Computed values

trigonal Zr2TiSn2Se10 (P3m1, trigonal), -0.8% uniaxial strain parallel to [1-100]
functional: r²SCAN+D3(BJ)
volume: 25.0 Å3/atom

L12 FePd3 (Pm-3m, cubic), ferromagnetic (110) planes stacked antiferromagnetically
functional: DFT (r2SCAN)
volume: 14.4 Å3/atom

CuCo2CrO4 (C2/m), +1.6% biaxial strain in the (001) plane
functional: PET-OMat-S (machine-learned potential)
volume: 10.7 Å3/atom

orthorhombic Pd5Ag2Cu2Sn3 (Imm2, orthorhombic), -2.4% uniaxial strain parallel to [001]
functional: DFT (PBEsol)
volume: 15.8 Å3/atom

orthorhombic MoReS2Te2 (Imm2, orthorhombic), (001) plane strained biaxially by -1.6%
functional: DFT (PBEsol)
volume: 21.0 Å3/atom

tetragonal TiPd2 (I4/mmm, tetragonal), under 20 GPa
functional: DFT (r2SCAN)
volume: 14.0 Å3/atom

trigonal Pt2Al3 (P-3m1, trigonal)
functional: BLYP
volume: 17.2 Å3/atom

triclinic ZnIn3AsSe4 (P1, triclinic), P1 ordering, 50% unlike pairs
functional: PET-OMAD-S (machine-learned potential)
volume: 27.1 Å3/atom

cubic MgTaCu4 (F-43m, cubic), (001) plane strained biaxially by -0.75%
functional: DFT (r2SCAN)
volume: 13.5 Å3/atom

Ti2GaC MAX phase (P63/mmc), +1.2% uniaxial strain along [0001]
functional: MS-PBEl
volume: 13.8 Å3/atom

monoclinic TiGeO4 (P2_1/c, monoclinic)
functional: rigid-ion Morse (force field)
volume: 9.9 Å3/atom

orthorhombic Sc2GaSb (Cmcm, orthorhombic), -1.2% uniaxial strain parallel to [001]
functional: HSEsol
volume: 22.0 Å3/atom